Relaxed structures from a DFT study of the reaction Cu(hfac)(cod)* → Cu(cod)* + hfac* on Al-terminated θ-CuAl2(001) precovered with 1.6 CH3CH(CH2)CH3 per nm²

They can include metastable forms and reference structures, such as a clean host or a free molecule. Learned potentials proposed many of the starting structures, and made any amorphous part.

A slab (Al80C12Cu30H27), relaxed in rev-vdW-DF2 with the first 60 atoms held:
149
Lattice="13.5152 0 0 0 13.5152 0 0 0 27.5" pbc="T T F"
Al 2.275 0.068 6
Al 5.474 0.428 6
Al 13.447 2.275 6
Al 3.131 2.635 6
Al 7.681 2.771 6
Al 10.88 3.131 6
Al 5.338 4.978 6
Al 8.537 5.338 6
Al 13.087 5.474 6
Al 2.771 5.834 6
Al 10.744 7.681 6
Al 0.428 8.041 6
Al 4.978 8.177 6
Al 8.177 8.537 6
Al 2.635 10.384 6
Al 5.834 10.744 6
Al 10.384 10.88 6
Al 0.068 11.24 6
Al 8.041 13.087 6
Al 11.24 13.447 6
Cu 0 0 7.218
Cu 9.461 1.352 7.218
Cu 5.406 2.703 7.218
Cu 1.352 4.055 7.218
Cu 10.812 5.406 7.218
Cu 6.758 6.758 7.218
Cu 2.703 8.109 7.218
Cu 12.164 9.461 7.218
Cu 8.109 10.812 7.218
Cu 4.055 12.164 7.218
Al 3.987 0.924 8.435
Al 7.186 1.284 8.435
Al 11.736 1.419 8.435
Al 1.419 1.779 8.435
Al 9.393 3.627 8.435
Al 12.591 3.987 8.435
Al 3.627 4.122 8.435
Al 6.826 4.482 8.435
Al 1.284 6.33 8.435
Al 4.482 6.69 8.435
Al 9.033 6.826 8.435
Al 12.232 7.186 8.435
Al 6.69 9.033 8.435
Al 9.889 9.393 8.435
Al 0.924 9.529 8.435
Al 4.122 9.889 8.435
Al 12.096 11.736 8.435
Al 1.779 12.096 8.435
Al 6.33 12.232 8.435
Al 9.529 12.591 8.435
Cu 0 0 9.653
Cu 9.461 1.352 9.653
Cu 5.406 2.703 9.653
Cu 1.352 4.055 9.653
Cu 10.812 5.406 9.653
Cu 6.758 6.758 9.653
Cu 2.703 8.109 9.653
Cu 12.164 9.461 9.653
Cu 8.109 10.812 9.653
Cu 4.055 12.164 9.653
Al 5.49 0.401 10.77
Al 13.413 2.264 10.783
Al 3.109 2.563 10.782
Al 10.894 3.106 10.777
Al 5.325 4.976 10.815
Al 8.536 5.303 10.809
Al 13.086 5.48 10.833
Al 2.789 5.822 10.801
Al 10.731 7.691 10.802
Al 0.426 8.039 10.834
Al 4.992 8.244 10.786
Al 8.197 8.539 10.808
Al 2.615 10.41 10.764
Al 10.401 10.947 10.784
Al 0.097 11.253 10.784
Al 8.014 13.081 10.767
Al 2.25 0.001 10.913
Al 7.694 2.752 10.851
Al 5.835 10.818 10.915
Al 11.265 13.508 10.906
Cu 9.468 1.334 12.147
Cu 5.435 2.695 12.122
Cu 1.33 4.055 12.115
Cu 10.822 5.403 12.116
Cu 6.763 6.745 12.123
Cu 2.686 8.105 12.109
Cu 12.187 9.467 12.117
Cu 13.514 0.005 12.164
Cu 8.059 10.822 12.15
Cu 4.042 12.173 12.16
Al 7.097 0.984 12.97
Al 12.494 3.734 12.973
Al 6.579 9.021 13.036
Al 1.026 9.787 12.976
Al 3.977 0.956 13.058
Al 1.466 1.795 13.057
Al 9.424 3.607 13.107
Al 3.623 4.122 13.073
Al 6.93 4.45 13.071
Al 1.236 6.339 13.082
Al 4.455 6.635 13.054
Al 9.07 6.891 13.066
Al 12.267 7.181 13.086
Al 9.896 9.399 13.075
Al 4.08 9.881 13.071
Al 12.057 11.728 13.062
Al 9.543 12.546 13.051
Al 11.657 1.177 13.545
Al 6.207 11.996 13.603
Al 1.843 12.344 13.552
C 11.486 0.978 15.548
C 2.002 12.61 15.55
H 0.23 2.591 15.572
H 13.348 10.874 15.561
C 5.995 11.571 15.583
H 8.377 13.128 15.586
H 10.453 0.625 15.717
H 6.134 0.905 15.717
H 6.412 10.556 15.723
H 4.906 11.467 15.747
H 3.018 13.012 15.716
H 11.295 3.119 15.834
H 12.147 0.166 15.903
H 2.297 10.498 15.945
H 1.307 13.41 15.866
C 11.734 2.252 16.374
C 1.789 11.363 16.424
C 13.229 2.523 16.547
H 8.59 11.62 16.514
C 8.11 12.611 16.528
C 0.304 11.019 16.55
C 5.943 0.373 16.667
C 6.59 12.502 16.656
H 4.852 0.31 16.8
H 0.189 1.706 17.115
H 13.413 3.466 17.085
H 0.147 10.095 17.129
H 13.278 11.836 17.057
H 8.548 13.194 17.353
H 6.348 0.995 17.48
H 9.957 2.042 17.626
H 6.38 12.039 17.642
C 11.043 2.176 17.741
H 3.49 11.735 17.749
C 2.408 11.544 17.816
H 11.429 1.32 18.319
H 11.215 3.09 18.331
H 1.946 12.402 18.332
H 2.259 10.65 18.442
